Calculated properties

1. anti-aligned SnSe2 bilayer in the AbC AcB registry, with -4% biaxial strain applied, stacking notation starts at the bottom, capitals mark anions: optB86b-vdW (remark: not checked against measurements) electrostatic potential step (vacuum above minus below) 18.8 mV, interlayer shear mode of rigid layers 15.8 cm-1, interlayer breathing mode of rigid layers 26.3 cm-1, mean electrostatic potential at the upper layer's atoms minus the lower's 24.1 mV
2. WS2 (4 ML, layer sequence AbA BcB CbC AcA), sites labeled bottom to top, uppercase for anions and lowercase for cations: HSE06-D3(BJ) on r2SCAN+rVV10 geometries (remark: not checked against measurements) electrostatic potential step (vacuum above minus below) 0.0 mV, out-of-plane 2D polarization (positive upward) 0.000 pC/m
3. a bilayer of WSSe (S-W-Se from the bottom) in AbA CbC stacking, sites lettered from the bottom, anions in capitals: optB86b-vdW (remark: not checked against measurements) electrostatic potential step (vacuum above minus below) 1361.7 mV, interlayer shear mode of rigid layers 11.1 cm-1, interlayer breathing mode of rigid layers 24.9 cm-1
4. anti-aligned HfS2 bilayer in the AbC AcB registry, at 1 GPa vertical pressure, sites listed from the bottom up, capitals for anions: rev-vdW-DF2 (remark: not checked against measurements) electrostatic potential step (vacuum above minus below) 50.1 mV, interlayer shear mode of rigid layers 16.2 cm-1, interlayer breathing mode of rigid layers 38.5 cm-1, mean electrostatic potential at the upper layer's atoms minus the lower's 39.4 mV
5. a bilayer of H-MoSTe (Te-Mo-S from the bottom) on WSe2 midway between AbA BaB and AbA CbC stacking, sites lettered from the bottom, anions in capitals, strained to a common lattice: rev-vdW-DF2 (remark: not checked against measurements) electrostatic potential step (vacuum above minus below) -1363.6 mV
6. bilayer of PtSSe (S-Pt-Se from the bottom) on H-MoTe2 midway between AbA BaC and AbA CbA stacking, bottom-up stacking notation, uppercase anions, strained into a commensurate 1×1 cell: rev-vdW-DF2 (remark: not checked against measurements) electrostatic potential step (vacuum above minus below) 320.7 mV
7. 4-layer stack of MoSi2N4 in AbBcBbA BcCaCcB AbBcBbA BcCaCcB stacking, sites labeled bottom to top, uppercase for anions and lowercase for cations: HSE06-D3(BJ) on r2SCAN+rVV10 geometries (remark: not checked against measurements) electrostatic potential step (vacuum above minus below) 126.1 mV, out-of-plane 2D polarization (positive upward) 1.117 pC/m
8. 4-layer stack of BN in Ab Ca Bc Cb stacking, sites labeled bottom to top, uppercase for anions and lowercase for cations: HSE06-D3(BJ) on r2SCAN+rVV10 geometries (remark: not checked against measurements) electrostatic potential step (vacuum above minus below) -230.7 mV, out-of-plane 2D polarization (positive upward) -2.043 pC/m
9. bilayer of WSSe (S-W-Se from the bottom) on WSe2 in AbA AcA stacking, bottom-up stacking notation, uppercase anions, strained into a commensurate 1×1 cell: optB86b-vdW (remark: not checked against measurements) electrostatic potential step (vacuum above minus below) 671.7 mV
10. parallel heterobilayer of ZrS2 on GaSe with AbbA BcA stacking, bottom-up stacking notation, uppercase anions, strained into a commensurate 1×1 cell: optB86b-vdW (remark: not checked against measurements) electrostatic potential step (vacuum above minus below) -74.0 mV, interlayer shear mode of rigid layers 16.3 cm-1, interlayer breathing mode of rigid layers 33.4 cm-1
11. 3-layer stack of InSe in AbbA CaaC AccA stacking, sites labeled bottom to top, uppercase for anions and lowercase for cations: HSE06-D3(BJ) on r2SCAN+rVV10 geometries (remark: not checked against measurements) electrostatic potential step (vacuum above minus below) -1.4 mV, out-of-plane 2D polarization (positive upward) -0.012 pC/m
12. untwisted (0°) bilayer of HfSe2 atop GaSe with the bottom-to-top stacking sequence AbbA CaB, bottom-up stacking notation, uppercase anions, strained into a commensurate 1×1 cell: HSE06-D3(BJ) on r2SCAN+rVV10 geometries (remark: not checked against measurements) electrostatic potential step (vacuum above minus below) 40.7 mV
13. untwisted double-layer MoSe2 with staggered AbA BcB stacking order, with +4% biaxial strain applied, stacking notation starts at the bottom, capitals mark anions: optB86b-vdW (remark: not checked against measurements) electrostatic potential step (vacuum above minus below) -66.2 mV, interlayer shear mode of rigid layers 18.6 cm-1, interlayer breathing mode of rigid layers 30.3 cm-1, splitting of the top two valence bands at K 72 meV, mean electrostatic potential at the upper layer's atoms minus the lower's -64.4 mV
14. parallel bilayer of boron phosphide on MoS2 in AbA Bc stacking, bottom-up stacking notation, uppercase anions, strained into a commensurate 1×1 cell: rev-vdW-DF2 in Quantum ESPRESSO on VASP's geometries (remark: not checked against measurements) electrostatic potential step (vacuum above minus below) 246.6 mV
15. parallel bilayer of Bi2Se3 on InSe in AbbA AbCaB stacking, bottom-up stacking notation, uppercase anions, strained into a commensurate 1×1 cell: HSE06-D3(BJ) on r2SCAN+rVV10 geometries (remark: not checked against measurements; rough at this method's coarser settings) electrostatic potential step (vacuum above minus below) -29.0 mV
16. bilayer van der Waals heterostructure of SnS2 on GaSe in the antiparallel AbbA AcB configuration, bottom-up stacking notation, uppercase anions, strained into a commensurate 1×1 cell: optB86b-vdW (remark: not checked against measurements) electrostatic potential step (vacuum above minus below) -33.7 mV
17. bilayer van der Waals heterostructure of SnS2 on HfS2 with parallel AbC AbC stacking, bottom-up stacking notation, uppercase anions, strained into a commensurate 1×1 cell: optB86b-vdW (remark: not checked against measurements) electrostatic potential step (vacuum above minus below) -45.8 mV, interlayer shear mode of rigid layers 17.8 cm-1, interlayer breathing mode of rigid layers 32.6 cm-1
18. bilayer of GaSe-type In2SSe (Se-In-In-S from the bottom) on InSe in AbbA BaaB stacking, bottom-up stacking notation, uppercase anions, strained into a commensurate 1×1 cell: rev-vdW-DF2 (remark: not checked against measurements) electrostatic potential step (vacuum above minus below) -231.0 mV, interlayer shear mode of rigid layers 11.9 cm-1, interlayer breathing mode of rigid layers 24.6 cm-1
19. parallel bilayer of MoSe2 on WSe2 in AbA AbA stacking, bottom-up stacking notation, uppercase anions, strained into a commensurate 1×1 cell: rev-vdW-DF2 (remark: not checked against measurements) electrostatic potential step (vacuum above minus below) -19.6 mV
20. parallel bilayer of ZrS2 on H-MoTe2 in AbA BcA stacking, bottom-up stacking notation, uppercase anions, strained into a commensurate 1×1 cell: HSE06-D3(BJ) on r2SCAN+rVV10 geometries (remark: not checked against measurements) electrostatic potential step (vacuum above minus below) -96.1 mV
21. a parallel bilayer of CdBr2 on InSe in AbbA BcA stacking, sites lettered from the bottom, anions in capitals, strained to a common lattice: HSE06-D3(BJ) on r2SCAN+rVV10 geometries (remark: not checked against measurements) electrostatic potential step (vacuum above minus below) 68.7 mV
22. 5-layer stack of WSe2 in AbA CaC BcB AbA BaB stacking, sites labeled bottom to top, uppercase for anions and lowercase for cations: HSE06-D3(BJ) on r2SCAN+rVV10 geometries (remark: not checked against measurements) electrostatic potential step (vacuum above minus below) 136.8 mV, out-of-plane 2D polarization (positive upward) 1.211 pC/m
23. antiparallel bilayer of WSi2N4 on MoSi2N4 in AbBcBbA AcCbCcA stacking, bottom-up stacking notation, uppercase anions, strained into a commensurate 1×1 cell: optB86b-vdW (remark: not checked against measurements) electrostatic potential step (vacuum above minus below) 1.3 mV
24. antiparallel bilayer of SnSe2 on GaSe midway between AbbA BaC and AbbA CbA stacking, bottom-up stacking notation, uppercase anions, strained into a commensurate 1×1 cell: HSE06-D3(BJ) on r2SCAN+rVV10 geometries (remark: not checked against measurements) electrostatic potential step (vacuum above minus below) -33.9 mV